ZnNiHfMg [F-43m], Cd_Mg defect, 1 in 8 by DFT (PBEsol) => density of states within about 0.4 eV of the Fermi level 0.519 states/eV per atom
Ba3CaIr2O9 [P-3m1], neutral Ba vacancy (site 2 of 2), 30-atom cell by DFT (PBEsol) (remark: doubtful) => density of states within about 0.4 eV of the Fermi level 0.567 states/eV per atom, spin polarisation near the Fermi level -1.66 %, net spin moment of the cell 2.113 μB, largest spin moment on one atom 0.622 μB
NaTi2O4 [Fd-3m] by DFT (r2SCAN) => density of states within about 0.4 eV of the Fermi level 0.334 states/eV per atom
Zn2AgSr3Ba3 [P31m], Ga_Zn defect, 1 in 6 by AM05 => density of states within about 0.4 eV of the Fermi level 1.078 states/eV per atom
GaInNb4B2 [P-6m2], Zn_Ga defect, 1 in 4 by hybrid DFT (HSE06) => density of states within about 0.4 eV of the Fermi level 0.235 states/eV per atom
Sc4AgZn [P4/mmm], Cd substituting for Zn, 1 in 4 by r2SCAN+SOC => density of states within about 0.4 eV of the Fermi level 1.292 states/eV per atom
CoIr [I41/amd] by DFT (r2SCAN) => density of states within about 0.4 eV of the Fermi level 1.111 states/eV per atom, spin polarisation near the Fermi level -23.08 %, largest spin moment on one atom 1.830 μB
Nb3MoRu [C2/c], V substituting for Mo, 1 in 6 by DFT (r2SCAN) => density of states within about 0.4 eV of the Fermi level 0.475 states/eV per atom
SnZrNb2S8 [P2/m], neutral Nb interstitial, 24-atom cell by optB88-vdW => density of states within about 0.4 eV of the Fermi level 0.490 states/eV per atom
Sn5AlMn6Zr [P-6m2] by SOGGA => density of states within about 0.4 eV of the Fermi level 0.617 states/eV per atom, spin polarisation near the Fermi level 6.55 %, largest spin moment on one atom 2.189 μB
GaPtGe [F-43m], Cu_Pt defect, 1 in 8 by DFT (r2SCAN) => density of states within about 0.4 eV of the Fermi level 0.275 states/eV per atom
CrNb5 [Cmmm], Zr_Nb defect (site 2 of 3), 2.22% Zr by r2SCAN+rVV10 (remark: doubtful) => density of states within about 0.4 eV of the Fermi level 1.187 states/eV per atom
YCu4Ga [Cmmm], neutral Y vacancy, 36-atom cell by hybrid DFT (HSE06) => density of states within about 0.4 eV of the Fermi level 0.375 states/eV per atom
Zr7HfN8 [C2/m], F_N defect (site 4 of 4), 1 in 24 by r2SCAN+SOC => density of states within about 0.4 eV of the Fermi level 0.329 states/eV per atom
Heusler Co2MnSi, Pd_Co defect, 1 in 16 by DFT (r2SCAN) => density of states within about 0.4 eV of the Fermi level 0.275 states/eV per atom, spin polarisation near the Fermi level 86.63 %, net spin moment of the cell 41 μB, largest spin moment on one atom 3.266 μB
GaIr2Ti [I4/mmm], neutral B_i defect, 32-atom cell by DFT (r2SCAN) => density of states within about 0.4 eV of the Fermi level 0.262 states/eV per atom
Ni4PdFe3 [Pmma], Ru_Fe defect (site 3 of 3), 1 in 12 by r2SCAN+rVV10 => density of states within about 0.4 eV of the Fermi level 0.668 states/eV per atom, spin polarisation near the Fermi level -54.89 %, net spin moment of the cell 47.13 μB, largest spin moment on one atom 3.193 μB
Ag2CuAu [P4/mmm] by WC => density of states within about 0.4 eV of the Fermi level 0.282 states/eV per atom
Ga3In3AsSb5 [Cm], neutral Ga_i defect, 36-atom cell by DFT (PBEsol) => density of states within about 0.4 eV of the Fermi level 0.148 states/eV per atom
Al2Cu2NiPtTi2 [P-4m2], vanadium on the Ti site, 1 in 8 by DFT (r2SCAN) => density of states within about 0.4 eV of the Fermi level 0.412 states/eV per atom
Au3La [P63/mmc] by hybrid DFT (HSE06) => density of states within about 0.4 eV of the Fermi level 0.335 states/eV per atom, shear modulus (Hill average) 23.66 GPa, Young's modulus (Hill average) 64.84 GPa, elastic constant C11 94.76 GPa, elastic constant C12 63.26 GPa, elastic constant C13 79.23 GPa
Cu3Au-type Ir3V, Ag_V defect, 1 in 8 by r2SCAN+SOC => density of states within about 0.4 eV of the Fermi level 0.653 states/eV per atom
WP2 [Cmc21], Bi substituting for W, 1 in 12 by r2SCAN+SOC => density of states within about 0.4 eV of the Fermi level 0.232 states/eV per atom
Mg4Ca3Ge4 [C2/m] by DFT (PBEsol) => density of states within about 0.4 eV of the Fermi level 0.182 states/eV per atom